First-principles data

Bi$_{12}$FeO$_{28}$Ta$_{3}$ (space group P1, no. 1) / r2SCAN meta-GGA / shear modulus of elasticity 54 GPa / Young's modulus 138 GPa
As$_{4}$GeSe$_{7}$ (space group P$\bar{3}$m1, no. 164), substitutional vanadium on the germanium site / the study of a defect (r²SCAN+rVV10, against HSE06's band edges) / mid-gap defect formation energy in the most favourable chemical-potential limit 0.10 eV
Cu$_{2}$GeTe$_{4}$Tl$_{2}$ (space group Fmm2, no. 42), (010)-oriented surface / r2SCAN meta-GGA / surface energy σ 0.17 J m⁻²
Al$_{5}$CuZr$_{2}$ (space group Pbam, no. 55) / r2SCAN meta-GGA / heat of formation -0.53 eV/atom
La6BiO12 (space group R-3) / r2SCAN meta-GGA / heat of formation -3.12 eV/atom
B$_{2}$Ru$_{2}$Y (space group Fddd, no. 70), (111)-oriented surface / RPBE (remark: on (111), O next to Y, H to Ru and Y) / dissociation barrier of adsorbed H$_{2}$O (RPBE) 0.34 eV / DFT-RPBE transition state energy for dissociative chemisorption of H$_{2}$O -0.453 eV
ScZr3CON2 (space group P4/mmm) / r2SCAN meta-GGA / net magnetic moment μ 0.00 Bohr magnetons per atom
BaTe3 (space group P-421m) / r2SCAN meta-GGA / net magnetic moment μ 0.00 Bohr magnetons per atom
BaP$_{2}$Si (space group C2/c, no. 15) / r²SCAN+rVV10 / heat of formation -0.84 eV/atom
Ag$_{2}$PrZn$_{3}$ (space group P6/mmm, no. 191), (11$\bar{2}$1)-oriented surface / r2SCAN meta-GGA (remark: on (11−21), next to Pr and Zn) / DFT-r2SCAN energy of side-by-side CH$_{4}$ dissociation products 0.17 eV
LiO$_{2}$Sc (space group I4$_{1}$/amd, no. 141) / r²SCAN+rVV10 / mass per unit volume 3.47 g/cc / energy of cohesion 6.18 eV/atom
BZr$_{2}$ (space group R$\bar{3}$m, no. 166) / r2SCAN meta-GGA / shear modulus of elasticity 65 GPa / Young's modulus 166 GPa